DFT results

When the (221) surface of Hf8C3N2 in C2/m is calculated with r2SCAN meta-GGA, the r2SCAN energy change on adsorption of H2O without dissociation is -0.93 eV.
When a (10-10) slab of Mg3LaSb3 in P63/mmc, hexagonal is calculated with r2SCAN meta-GGA, the r2SCAN energy change on adsorption of H2O without dissociation is -1.19 eV.
We ran r2SCAN meta-GGA on a (121) slab of WVZr in Imma, orthorhombic and found that its r2SCAN energy change on adsorption of H2O without dissociation is -1.02 eV.
We ran r2SCAN meta-GGA on a (001) slab of Y5AsTe4 in I4/mmm, tetragonal and found that its r2SCAN energy change on adsorption of H2O without dissociation is -0.63 eV.
We ran r2SCAN meta-GGA on the (110) surface of TiNi4Ga3 in Im-3m and found that its r2SCAN energy change on adsorption of H2O without dissociation is -1.06 eV.
We ran r2SCAN meta-GGA on a (111) slab of L12 Al3Ho and found that its r2SCAN energy change on adsorption of H2O without dissociation is -0.79 eV.
When a (010) slab of Sn4Co in Ccce, orthorhombic is calculated with r2SCAN meta-GGA, the r2SCAN energy change on adsorption of H2O without dissociation is -0.12 eV.
We ran r2SCAN meta-GGA on a (11-20) slab of InRu4Zr3 in R-3m, rhombohedral and found that its r2SCAN energy change on adsorption of H2O without dissociation is -0.87 eV.
When a (100) slab of Ru2Mg3La3 in C2/m, monoclinic is calculated with r2SCAN meta-GGA, the r2SCAN energy change on adsorption of H2O without dissociation is -0.63 eV.
When the (10-10) surface of LaRu3B2 in P6/mmm is calculated with r2SCAN meta-GGA, the r2SCAN energy change on adsorption of H2O without dissociation is -0.98 eV.
We ran r2SCAN meta-GGA on a (110) slab of CsCl-type CoZr and found that its r2SCAN energy change on adsorption of H2O without dissociation is -0.90 eV.
We ran r2SCAN meta-GGA on a (101) slab of Au12Ba in I4/mmm, tetragonal and found that its r2SCAN energy change on adsorption of H2O without dissociation is -0.77 eV.
We ran r2SCAN meta-GGA on a (102) slab of CuBiOTe in P4/nmm, tetragonal and found that its r2SCAN energy change on adsorption of H2O without dissociation is -0.64 eV.
When a (010) slab of Sn2AgSb3 in Cc, monoclinic is calculated with r2SCAN meta-GGA, the r2SCAN energy change on adsorption of H2O without dissociation is -0.56 eV.
When a (0001) slab of InHf2C MAX phase in P63/mmc, hexagonal is calculated with r2SCAN meta-GGA, the r2SCAN energy change on adsorption of H2O without dissociation is -1.00 eV.
When a (112) slab of CuAu-ordered AlInAs2 in P-4m2, tetragonal is calculated with r2SCAN meta-GGA, the r2SCAN energy change on adsorption of H2O without dissociation is -1.21 eV.